Simulation summary

Within HSE, HfTiRu2 (Fm-3m, #225) (+1.2% biaxial strain in the (001) plane) is found to have a lowest zone-center optical phonon frequency (negative if imaginary) of 174.3 1/cm.
Within HSE, Al3B2P3As2 (R3m) (remark: without LO-TO splitting) is found to have a top zone-centre optical mode of 758 1/cm.
IrPt2 (P-3m1, #164) was studied in HSE (remark: doubtful: it includes the strain energy of another functional's geometry), where its enthalpy of formation equals 0.1 eV/atom.
YRuRh2C (P4/mmm, #123) was studied in GGA-PBEsol, where its lowest zone-center optical phonon frequency (negative if imaginary) equals 107.9 1/cm.
Zr3VIn2C2 (P3m1) was studied in r2SCAN+SOC, where its enthalpy of formation equals -0.7 eV/atom.
Within r2SCAN+D3(BJ), Pt3Au6ZnHg2 (Cmm2) is found to have a calculated bandgap energy of 0.0 eV.
Pb6S2SeTe3 (C2/m, #12) was studied in mBEEF, where its calculated lowest direct bandgap equals 0.918 eV.
Within MACE-MPA-0 (machine-learned potential), Sr2Ag6Al3Ga (P-6m2, #187) is found to have a transverse sound velocity v_t of the polycrystalline aggregate of 1.975 km/s and a Debye temperature Θ_D from the average sound velocity of 236.3 K.